DFT results

| Compound | System | Functional | Remark | Result |
|---|---|---|---|---|
| *CH3NCH2 → *CH3NCH + *H on theta-CuAl2(001) (Al-terminated) | - | optB88-vdW//rev-vdW-DF2 | the same calculation in rev-vdW-DF2 missed its lab check | reaction barrier measured from the adsorbed reactant 1.22 eV; saddle-point energy with respect to the gaseous reactant -1.23 eV |
| SiI2OH* → SiIOH* + I* on the Si-terminated Mo3Si(110) surface | - | RPBE//rev-vdW-DF2 | - | reaction barrier measured from the adsorbed reactant 0.18 eV |
| the reaction N2H4* → NH2NH* + H* on Rh(111) precovered with 6.0 Cl per nm² | 1.01 nm² cell | rev-vdW-DF2 | this method missed its lab check on clean surfaces' barriers | reaction barrier measured from the adsorbed reactant 1.23 eV; reverse E_a relative to isolated adsorbed products 0.96 eV; change in transition-state energy from the clean surface, with both energies relative to the gas 0.18 eV |
| HCOOH(ads) → CHOH(ads) + O(ads) on Mo(110) at an O precoverage of 6.2 nm⁻² | 1.12 nm² cell | optB88-vdW//rev-vdW-DF2 | the same calculation in rev-vdW-DF2 missed its lab check on clean surfaces' barriers; the layer rearranges into a higher form than its reference, and a lower one may exist; the barrier may be too high, as the path starts above the reactants' lowest state | reaction barrier measured from the adsorbed reactant 0.35 eV |
| reaction Ti(CH3CH(CH3)O)3(CH3C(CH3)O)* → Ti(CH3CH(CH3)O)3* + CH3C(CH3)O* on Al-terminated Al3Ti(110) | - | rev-vdW-DF2 | this method missed its lab check | reaction barrier measured from the adsorbed reactant 1.04 eV |
| CNC(CH3)NCHO(ads) → CHNC(CH3)NC(ads) + O(ads) on the Ir(111) surface | - | RPBE//rev-vdW-DF2 | - | reaction barrier measured from the adsorbed reactant 1.27 eV |
| TiSi2(111) surface reaction Si3H8* → SiH3SiH2SiH2* + H* (C54 structure, Si-terminated slab, 10.3 at./nm² of preadsorbed Cl) | 1.36 nm² cell | r²SCAN+rVV10//rev-vdW-DF2 | the same calculation in rev-vdW-DF2 missed its lab check on clean surfaces' barriers; the surface itself rearranges; the layer rearranges into a lower form than its reference; an adsorbed state may be short-lived; it may split as it lands; the layer has a lower arrangement that the search missed; counts from the reactant's rearranged layer; the top may be too high, as its layer is in a higher form than the reactant's; may include a further rebuilding of the surface | reaction barrier measured from the adsorbed reactant 2.17 eV |
| reaction EtCpH* → (EtCp)* + H* on Si-terminated IrSi(011) (axes b < a < c) | EtCpH: 1-ethylcyclopentadiene | r²SCAN+rVV10//rev-vdW-DF2 | the same calculation in rev-vdW-DF2 missed its lab check | reaction barrier measured from the adsorbed reactant 0.72 eV; saddle-point energy with respect to the gaseous reactant -1.66 eV |
| AlHCl(ads) → AlCl(ads) + H(ads) on the Co(0001) surface | - | optB88-vdW//rev-vdW-DF2 | the same calculation in rev-vdW-DF2 missed its lab check; the saddle is mainly another motion than the bond's breaking | reaction barrier measured from the adsorbed reactant 0.18 eV |
| surface reaction SiI4* → SiI3* + I* on the Ni-terminated δ-Ni2Si(100) surface (axes b < a < c) | - | r²SCAN+rVV10//rev-vdW-DF2 | the same calculation in rev-vdW-DF2 missed its lab check; the saddle has no imaginary mode on a rigid slab; the barrier may be too low, as DFT didn't follow the whole path; it probably has a faster way to split; the saddle is mainly another motion than the bond's breaking | reaction barrier measured from the adsorbed reactant 0.04 eV; saddle-point energy with respect to the gaseous reactant -2.11 eV |
| the reaction Al(Me-amd)Cl2* → Al(Me-amd)Cl* + Cl* on Al/Ir-terminated IrAl(110) | Me-amd: N,N'-dimethylacetamidinate | RPBE//rev-vdW-DF2 | - | reaction barrier measured from the adsorbed reactant 0.36 eV; saddle-point energy with respect to the gaseous reactant 0.15 eV |
| CHCHCCHCH(ads) → CHCHC(ads) + C2H2(ads) on PtSi(011) with Si termination, axes b < a < c | - | optB88-vdW//rev-vdW-DF2 | the same calculation in rev-vdW-DF2 missed its lab check | reaction barrier measured from the adsorbed reactant 2.71 eV |
| the reaction SiBr* → Br* + Si* on Mo/Si-terminated tetragonal MoSi2(110) | - | RPBE//rev-vdW-DF2 | - | reaction barrier measured from the adsorbed reactant 0.06 eV |
| reaction Ru(tmm)(CO)3* → Ru(CH2C(CH)CH2)(CO)3* + H* on Ru(0001) precovered with 7.5 H per nm² | 1.59 nm² cell, tmm: trimethylenemethane | rev-vdW-DF2 | this method missed its lab check on clean surfaces' barriers; an adsorbed state may be short-lived | reaction barrier measured from the adsorbed reactant 0.29 eV |
| reaction Mo((CH3)3CN)* → Mo(CH3C(CH2)(CH3)N)* + H* on Mo/N-terminated β-Mo2N(001) | - | r²SCAN+rVV10//rev-vdW-DF2 | the same calculation in rev-vdW-DF2 missed its lab check; the program warned about an electronic state | reaction barrier measured from the adsorbed reactant 0.92 eV |
| SiClF2(a) → SiF2(a) + Cl(a) on CoSi(100)-Co/Si | - | r²SCAN+rVV10//rev-vdW-DF2 | the same calculation in rev-vdW-DF2 missed its lab check; the slab's lower magnetic state isn't used; the top lies below the separated reactants or products | reaction barrier measured from the adsorbed reactant 0.12 eV |
| reaction SiC* → C* + Si* on Si-terminated tetragonal WSi2(112) | - | rev-vdW-DF2 | this method missed its lab check; the surface itself rearranges | reaction barrier measured from the adsorbed reactant 1.07 eV |
| CHCHCCHC(ads) → CCHCCHC(ads) + H(ads) on the Ni(111) surface | - | r²SCAN+rVV10//rev-vdW-DF2 | the same calculation in rev-vdW-DF2 missed its lab check | reaction barrier measured from the adsorbed reactant 0.80 eV |
| reaction Ti(N(CH3)2)3(Cp)* → Ti(cyclo[CCHCHCHCH])(N(CH3)2)3* + H* on Si-terminated TiSi(210) (axes b < c < a) | - | rev-vdW-DF2 | this method missed its lab check; the barrier may be too low, as DFT didn't follow the whole path | reaction barrier measured from the adsorbed reactant 0.47 eV; saddle-point energy with respect to the gaseous reactant -0.71 eV |
| the reaction TaCp(CO)3* → TaCp(CO)2* + CO* on Si-terminated TaSi2(10-12) | - | rev-vdW-DF2 | this method missed its lab check; the surface itself rearranges; the barrier may be far too high, as the path may not begin at the reactant's lowest pose; an earlier saddle may be higher | reaction barrier measured from the adsorbed reactant 0.88 eV |
| WO2Cl2(ads) → WOCl2(ads) + O(ads) on the W(110) surface | - | r²SCAN+rVV10//rev-vdW-DF2 | the same calculation in rev-vdW-DF2 missed its lab check; a pose with a barely broken bond is lower; the saddle has no imaginary mode on a rigid slab; it probably has a faster way to split; further bonds break past the saddle | reaction barrier measured from the adsorbed reactant 0.24 eV |
| reaction Si(CH3)3(N(C(CH3)(NCH(CH3)2))(CH(CH3)2))* → Si(CH3)2(N(C(CH3)(NCH(CH3)2))(CH(CH3)2))* + CH3* on Cu(111) | - | r²SCAN+rVV10//rev-vdW-DF2 | the same calculation in rev-vdW-DF2 missed its lab check; the surface itself rearranges | reaction barrier measured from the adsorbed reactant 2.12 eV; saddle-point energy with respect to the gaseous reactant 1.03 eV |
| CCCC_ad → 2 C2_ad on Al/Ni-terminated NiAl(110) | - | rev-vdW-DF2 | this method missed its lab check | reaction barrier measured from the adsorbed reactant 0.64 eV |
| reaction Ta((CH3)3CNH)(NH2)* → Ta((CH3)3CN)(NH2)* + H* on N-terminated ε-TaN(10-11) | - | RPBE//rev-vdW-DF2 | the barrier may be too low, as DFT didn't follow the whole path | reaction barrier measured from the adsorbed reactant 0.58 eV |
| Al(C2H5)I* dissociation into AlI* and C2H5* on the Al/Sc-terminated Al3Sc(111) surface | - | rev-vdW-DF2 | this method missed its lab check | reaction barrier measured from the adsorbed reactant 1.13 eV |
| CHCHCHC(a) → CHCHC(a) + CH(a) at the Al-terminated RuAl(100) surface | - | r²SCAN+rVV10//rev-vdW-DF2 | the same calculation in rev-vdW-DF2 missed its lab check | reaction barrier measured from the adsorbed reactant 1.41 eV |
| the reaction CH3* → CH2* + H* on N/Ti-terminated TiN(100) | - | r²SCAN+rVV10//rev-vdW-DF2 | the same calculation in rev-vdW-DF2 missed its lab check; a much lower path may exist | reaction barrier measured from the adsorbed reactant 2.33 eV |
| the reaction Al(CH3)2F* → Al(CH3)2* + F* on Al-terminated Al3Ta(110) | - | optB88-vdW//rev-vdW-DF2 | the same calculation in rev-vdW-DF2 missed its lab check | reaction barrier measured from the adsorbed reactant 0.65 eV; saddle-point energy with respect to the gaseous reactant -0.90 eV |
| SiHCl2(a) → SiCl2(a) + H(a) on Ti5Si3(0001)-Si/Ti | - | rev-vdW-DF2 | this method missed its lab check; the program warned about an electronic state | reaction barrier measured from the adsorbed reactant 0.27 eV |
| CH3OH* dissociation into CH3* and OH* on the Al/Rh-terminated RhAl(110) surface | - | r²SCAN+rVV10//rev-vdW-DF2 | the same calculation in rev-vdW-DF2 missed its lab check | reaction barrier measured from the adsorbed reactant 1.48 eV; saddle-point energy with respect to the gaseous reactant 0.70 eV |
| the reaction CH2C(O)CHC(CH2)O* → CH2CCHC(CH2)O* + O* on Ni/Si-terminated NiSi(010) (axes b < a < c) | - | optB88-vdW//rev-vdW-DF2 | the same calculation in rev-vdW-DF2 missed its lab check | reaction barrier measured from the adsorbed reactant 1.45 eV |
| CH3CH* → CH3C* + H* on the Si-terminated CoSi2(111) surface | - | RPBE//rev-vdW-DF2 | - | reaction barrier measured from the adsorbed reactant 1.35 eV |